Calculations on C on Sb's site in stibnite Sb2S3 (space group Pnma) (on the 4c site with 5 S neighbours at a mean 2.70 Å) with r2SCAN+rVV10 yield a distance from the C atom to its nearest neighbour, S (charge +1) of 1.71 Å, a displacement of the C atom from the lattice site (charge +1) of 1.34 Å, a distance from the C atom to its nearest neighbour, S (charge 0) of 1.73 Å, a displacement of the C atom from the lattice site (charge 0) of 1.26 Å, a distance from the C atom to its nearest neighbour, S (charge -1) of 1.73 Å and a displacement of the C atom from the lattice site (charge -1) of 1.14 Å.